Simulation summary

Task: estimate the HSE06 ΔSCF on r²SCAN+rVV10 geometries result for a C atom (bonded to 3 H and C; 2.1 Å above the adsorbate-free surface's top heavy atom) of intact adsorbed InEt3 on bare amorphous InGaZnO4 (coverage 0.86 per nm²) (remark: not checked against measurements; one small patch, and a learned potential made the glass; at best metastable, as a reacted form is lower).
Answer: core-level C 1s binding-energy shift (relative to C bonded to 3 H and C in gaseous InEt3) -0.20 eV

Q: What does DD-PBE0 on r²SCAN geometries give for amorphous SiO2 with one added Y atom (cell average, taking the minimum-energy configuration from each cell) (remark: not checked against measurements; a learned potential made the glass; charge or spin leaves the guest in some cells)?
A: The E(2+/3+) - E_VBM is 4.87 eV and the E(+/2+) - E_VBM is 5.01 eV.

Task: estimate the PBE0-D3(BJ) result for gaseous [BCl2I]2.
Answer: molecular dipole moment 0.02 D, energy of the highest-lying occupied molecular orbital -7.90 eV, calculated frontier orbital energy gap 5.79 eV, zero-point correction 36.6 kJ mol⁻¹, S°(298 K) 484 J/(mol K) and strongest infrared absorption peak, harmonic wavenumber 845 cm^-1

Q: What does rev-vdW-DF2//r²SCAN+rVV10 give for the reaction O-H* + HfCl4 → O-HfCl3* + HCl at a full inhibitor layer of ethanethiol (bound by EtSH + OH* → C2H5S* + H2O; 3.3 per nm²), less one molecule per cell, on amorphous HfO2 surface bearing 6.7 OH groups per nm² (1.19 nm² supercell) (remark: not checked against measurements; one patch of a glass that a learned potential made)?
A: The transition-state energy relative to the separated reactants is -0.36 eV, the activation energy from the adsorbed state is 1.31 eV, the shift of the transition-state energy by the inhibitor, inhibited less uninhibited surface, each at its best site is 0.96 eV and the reaction energy between isolated reactants and isolated products is -0.33 eV.

Q: What does PBEsol ΔSCF on r²SCAN+rVV10 geometries give for a Hf atom (in Cl4H5HfN3Ta; bonded to 3 N, and to 4 N of the surface) of the adsorbed product of the step Hf-N-H* + TaCl5 → Hf-N-TaCl4* + HCl (earlier: HfCl4 binds at N-H and loses Cl as HCl, then NH3 replaces the grafted group's Cl with NH2, releasing HCl (three times)) on β-Si3N4(0001) surface with 6.0 NH2 and 6.0 NH groups per nm² (adsorbed at a surface density of 0.67 × 10¹⁴ per cm²) (remark: not checked against measurements; the product may have lower forms; less sure for a transition metal in a compound)?
A: The Hf 4f7/2 core-level shift with respect to Hf bound to 4 Cl atoms in gaseous HfCl4 is -4.86 eV.

Task: estimate the DD-RSH-CAM result for interstitial Ru in zinc-blende GaP in F-43m (remark: a lower state may be missing; this method missed its lab check).
Answer: most positive thermodynamically stable charge state 2 e

Q: What does r2SCAN give for an O atom (bonded to 2 In and 2 Zn; 2.44 Å from the defect) at an O vacancy (charge +2; the missing O was bonded to 2 In, 1 Ga and 1 Zn; nearest metals Zn at 2.2 Å, Ga at 2.4 Å, In at 2.4 Å, In at 2.6 Å and Zn at 3.5 Å) in amorphous InGaZnO_x (In/Ga/Zn molar ratio 2/1/1) (remark: not checked against measurements; a learned potential made the glass; without the cell's charged background, about 0.2 eV higher per unit of positive charge; with the core hole its sign may differ)?
A: The initial-state O 1s core-level shift (CLS) from the mean O binding energy in the defect-free film is 0.45 eV and the initial-state contribution to the O 1s binding energy shift, referenced to the same atom with no defect present is 0.59 eV.

Q: What does r2SCAN give for a Ga atom (bonded to 4 O; 3.56 Å from the defect) at an O vacancy holding one H (charge -1; as H on metal; the missing O was bonded to 3 Ga; nearest metals Ga at 1.4 Å, Ga at 1.6 Å, Ga at 2.2 Å, Ga at 3.4 Å and Zn at 3.4 Å) in amorphous oxide of Ga and Zn in the atomic ratio 2:1 (remark: such values missed their lab check; a learned potential made the glass; metals trap two of the electrons, and in HSE06 such forms are almost never as stable as charge +1)?
A: The ⁷¹Ga quadrupolar coupling constant C_Q is -8.9 MHz and the quadrupolar asymmetry is 0.17.

Task: estimate the ωB97X-D3(BJ) result for the product complex of the gas-phase ligand exchange Ni(tmeda)Cl2 + AlH3 → NiH(tmeda)Cl + AlH2Cl (triplet; tmeda: tetramethylethylenediamine).
Answer: r(Ni–Cl) of the scissile bond 4.11 angstrom, Mayer bond index of the Ni-Cl bond that the reaction cleaves 0.00, r(Al–H) of the scissile bond 1.70 angstrom, Mayer bond index of the Al-H bond that the reaction cleaves 0.56, d(Ni–H) for the bond formed by the reaction 1.74 angstrom and Mayer bond order of the new Ni–H bond made by the reaction 0.39

Q: What does LAK ΔSCF on r²SCAN geometries give for an O atom (neighbours Ga at 1.90 Å (which has 5 O), Ga at 1.97 Å (3 O), Ga at 2.17 Å (5 O); 3.02 Å from the defect) at interstitial H (charge -1; as H on metal; nearest metals Ga at 1.5 Å, Ga at 2.3 Å, Ga at 3.0 Å, Ga at 3.4 Å and Ga at 3.5 Å) in amorphous Ga2O3 (remark: not checked against measurements; a learned potential made the glass; usually not the lowest form at this charge; includes a lasting rearrangement of the glass; without the cell's charged background, about 0.2 eV higher per unit of positive charge)?
A: The EB(O 1s) − ⟨EB(O 1s, defect-free film)⟩ is -0.32 eV.

Task: estimate the binary-encounter-Bethe (BEB) theory on Hartree-Fock orbitals with an ωB97M-V threshold result for gaseous TaF5(NCMe) (name: (acetonitrile)pentafluorotantalum) (remark: not checked against measurements; its ionization threshold is unsure; Hartree-Fock's electronic state may differ from DFT's).
Answer: maximum of the total ionization cross section σ_ion(E) for electron collisions 13.1 Å² and electron energy at the peak of the ionisation cross section 110 eV

Task: estimate the r²SCAN + Kubo-Greenwood on PBEsol geometries result for randomly placed Al vacancies in CuAl2 in I4/mcm (11.9 per 100 lattice sites, or 18% of the Al sites, atoms at rest, averaged over directions) (remark: not checked against measurements; the lattice partly rebuilt itself on relaxing; a cell changed shape, which a film might not allow).
Answer: residual resistivity ρ0 43.0 μΩ cm and ratio of residual resistivity ρ0 to defect content 3.6 μΩ cm per % of sites